Simulation summary

amorphous InGaZnO4 of low density (5.24 g/cm³), Ga atom (bonded to 4 O; 3.05 Å from the defect) at an O vacancy (charge +2; the missing O was bonded to 2 Ga and 1 Zn; nearest metals Zn at 2.8 Å, Ga at 3.0 Å, Ga at 3.1 Å, Ga at 3.1 Å and Zn at 3.1 Å) by r²SCAN (remark: not checked against measurements; a learned potential made the glass; includes a lasting rearrangement of the glass; without the cell's charged background, about 0.2 eV higher per unit of positive charge; with the core hole its sign may differ) → Ga 1s binding energy shift without final-state effects, relative to the Ga average in the defect-free film 0.55 eV, initial-state ΔBE(Ga 1s) vs. the same atom without the defect 0.11 eV
a-Ga₂O₃, Ga atom (with a share of the trapped electrons; neighbours O at 1.88, 1.91 and 1.95 Å; nearest metal Ga at 2.44 Å; 3.81 Å from the defect) at interstitial H (charge -1; as a hydroxyl; nearest metals Ga at 2.4 Å, Ga at 2.5 Å, Ga at 2.5 Å, Ga at 2.6 Å and Ga at 2.7 Å) by r²SCAN (remark: not checked against measurements; a learned potential made the glass; metals trap two of the electrons, and in HSE06 such forms are almost never as stable as charge +1; includes a lasting rearrangement of the glass; without the cell's charged background, about 0.2 eV higher per unit of positive charge; with the core hole its sign may differ) → Ga 1s binding energy shift without final-state effects, relative to the Ga average in the defect-free film 0.05 eV, initial-state ΔBE(Ga 1s) vs. the same atom without the defect -0.21 eV
amorphous 1:3:2 indium-gallium-zinc oxide, Ga atom (with a share of the trapped electrons; neighbours O at 1.85, 1.87 and 1.90 Å; nearest metal In at 2.57 Å; 3.33 Å from the defect) at interstitial H (charge -1; as a hydroxyl; nearest metals Ga at 2.4 Å, Ga at 2.5 Å, Zn at 2.6 Å, Zn at 2.7 Å and In at 2.8 Å) by r²SCAN (remark: not checked against measurements; a learned potential made the glass; metals trap two of the electrons, and in HSE06 such forms are almost never as stable as charge +1; without the cell's charged background, about 0.2 eV higher per unit of positive charge; with the core hole its sign may differ) → Ga 1s binding energy shift without final-state effects, relative to the Ga average in the defect-free film 0.16 eV, initial-state ΔBE(Ga 1s) vs. the same atom without the defect 0.34 eV